NiOs15As32 (C2/m); HSE06; calculated E_g (with SOC) 1.15 eV
Ba24AuIn15P32 (P1); HSEsol; calculated E_g (with SOC) 0.54 eV; density ρ 4.90 g/cc; ΔE vs. competing phases 29 meV per atom
Sr5Bi2Te2 (R3); HSE06; calculated E_g (with SOC) 1.23 eV
In6Ga17IrO36 (#1); HSE06; calculated E_g (with SOC) 1.51 eV; density ρ 6.38 g/cc; ΔE vs. competing phases 18 meV per atom
Gd12Al12O35 (#1); HSE06; calculated E_g (with SOC) 2.76 eV
PdHf18Sn5O48 (C2); B3LYP; calculated E_g (with SOC) 3.74 eV; density ρ 8.69 g/cc; ΔE vs. competing phases 45 meV per atom
Zn7BeTeSe7 (#156); HSE06; calculated E_g (with SOC) 1.22 eV
LiTlMg2Zn4S8 (#111); HSE06; calculated E_g (with SOC) 2.70 eV
In14AlSb3As12 (#1); HSE06; calculated E_g (with SOC) 0.30 eV; density ρ 5.49 g/cc; ΔE vs. competing phases 15 meV per atom
Rb4SrGd2ThO8 (#12); HSE06; calculated E_g (with SOC) 4.73 eV
Sr16W7SeO40 (#6); r2SCANh; calculated E_g (with SOC) 4.04 eV; density ρ 6.55 g/cc; ΔE vs. competing phases 25 meV per atom
Sr16Ti6IrNbO32 (#2); r2SCANh; calculated E_g (with SOC) 1.69 eV; density ρ 5.41 g/cc; ΔE vs. competing phases -4 meV per atom
Mg31Zn8RuO40 (#123); HSE06; calculated E_g (with SOC) 2.64 eV
Zr15V2W31O128 (#146); HSE06; calculated E_g (with SOC) 2.39 eV
Mg12Zn3GeSe16 (#217); HSEsol; calculated E_g (with SOC) 2.19 eV; density ρ 3.72 g/cc; ΔE vs. competing phases 64 meV per atom
GaB26As27 (#216); HSE06; calculated E_g (with SOC) 1.67 eV